Q: What does LDA give for greenockite (cadmium sulfide) (constrained to the HgS lattice)?
A: The hole mass (harmonic mean over directions) is 0.275 m_e.
In the lab, unstrained CdS (P63mc) shows a hole mass of 0.8 m_e (density-of-states).

Task: estimate the GW (G₀W₀@PBEsol) result for ordered Sn0.5Ge0.5Se (No. 26) (under uniaxial strain of -4.5% in the [100] direction).
Answer: calculated smallest direct gap 1.308 eV